* ZnGa2 (C2/m): PET-OMAD-S (machine-learned potential) formation energy 0.03 eV per atom
* Ga2Li2S3Se (R3m): rVV10 formation energy -0.59 eV per atom